First-principles data

At the DFT-LDA level, orthorhombic Hg1 Se2 Tl2 (Pbam) shows a formation enthalpy of -0.27 eV per atom.

According to MACE-MPA-0 (machine-learned potential), tetragonal Co1 Ge1 La1 N1 (P4/nmm) has a formation enthalpy of -0.84 eV per atom.

According to MACE-MPA-0 (machine-learned potential), orthorhombic Ni1 Ru4 (Immm) has a formation enthalpy of 0.12 eV per atom.

According to MACE-MPA-0 (machine-learned potential), tetragonal Ga1 Li1 O2 (I-42d) has a formation enthalpy of -2.15 eV per atom.

According to DFT (PBEsol), monoclinic C1 Si2 Sn1 (P2/m) has a formation enthalpy of 0.42 eV per atom.

At the DFT-LDA level, cubic Cd1 O1 (Pm-3n) (remark: doubtful: it includes the strain energy of another functional's geometry) shows a formation enthalpy of -1.06 eV per atom. In the lab, Cd1 O1 (monteponite, Fm-3m) shows a formation enthalpy of -258.2 kJ/mol, or -1.338 eV/atom.

At the r2SCAN meta-GGA level, trigonal ordered In0.5Ga0.5P (P3m1) shows a formation enthalpy of -0.40 eV per atom.

According to MACE-MPA-0+D3(BJ) (machine-learned potential), tetragonal Be1 Ge1 Na2 Se4 (I-4) has a formation enthalpy of -0.78 eV per atom.